When triclinic HgReO₄ [No. 2] is calculated with r²SCAN, the calculated band gap is 2.87 eV. We ran r²SCAN on orthorhombic YNbP [No. 62] and found that its width of the hyperbolic range of photon energy is 0.00 eV, its chroma C* is 4, its lightness L* is 75, its redness a* is 1, its yellowness b* is 4 and its least plasma energy over polarisations is 2.07 eV. Experiment gives K2SnO3 (Pnma) a density of 3.83 g/cm³ (X-ray density, X-ray diffraction). We ran r²SCAN on orthorhombic K₂SnO₃ [No. 36] and found that its density is 3.87 g/cm³, its energy above competing phases is -20 meV/atom and its cohesive energy is 4.03 eV/atom. As measured, GeTe (R3m) has a hole mass of 0.3 m_e (2e+20 carriers per cm³, density-of-states). We ran r²SCAN+rVV10 on GeTe [Pnma] and found that its hole mass in the heaviest direction is 1.05 mₑ, its holes' distance to the next band at their edge is 0.45 eV, its electrons' least distance to the next band, among the states near their edge is 1.21 eV, its holes' least distance to the next band, among the states near their edge is 0.24 eV and its mean electron mass within the layers is 1.39 mₑ. When AgScP2S6 [P-31c] is calculated with r²SCAN, of the electrons alone, at long wavelengths, the birefringence is 0.527 and the refractive index is 2.465. When monoclinic LaYIO₆Cl [No. 13] is calculated with r²SCAN, the volume is 15.4 Å³ per atom. When monoclinic RaBaN₂H₂ [No. 11] is calculated with r²SCAN, the volume is 18.7 Å³ per atom. We ran r²SCAN+rVV10, from the optical spectrum on Sc3SnB [Pm-3m] and found that its plasma energy of the free electrons is 1.61 eV. We ran r²SCAN on cubic Ba₂HfSnO₆ [No. 225] and found that its volume is 14.3 Å³ per atom. We ran r²SCAN on tetragonal La₂Pd₂Pb [No. 127] and found that its density is 9.16 g/cm³, its energy above competing phases is -41 meV/atom, its cohesive energy is 4.68 eV/atom and its states at Fermi level is 0.52 per eV per atom. Measurements on BiSBr (Pnma) find a density of 6.83 g/cm³ (298 K, X-ray). We ran r²SCAN+rVV10 on BiSBr [Pnma] and found that its density is 6.28 g/cm³, its energy above competing phases is 30 meV/atom and its cohesive energy is 2.99 eV/atom. When tetragonal ordered Cs₀.₇₅Li₀.₂₅Ga₂ [No. 119] is calculated with r²SCAN, the density is 4.91 g/cm³, the energy above competing phases is 69 meV/atom, the cohesive energy is 2.37 eV/atom and the states at Fermi level is 0.12 per eV per atom. We ran r²SCAN+rVV10, from the Fermi surface on orthorhombic TiW₂NiB₃ [No. 36] and found that its mean plasma frequency is 3.30 eV. When cubic MgRh₂Al [No. 225] is calculated with GGA-PBEsol, the volume is 13.7 Å³ per atom. We ran r²SCAN+rVV10 on tetragonal RbMn₂PSe [No. 107] and found that its formation energy is -0.92 eV per atom. We ran r²SCAN on cubic La₃SnC [No. 221] and found that its logarithmic mean energy of the phonons that couple in r2SCAN is 11.9 meV, its London penetration depth without defects in r2SCAN is 88 nm, its coherence length without defects is 76 nm, its spread of the superconducting gap over the Fermi surface in r2SCAN is 95 % and its product of λ and the phonons' mean square energy in r2SCAN is 283 meV².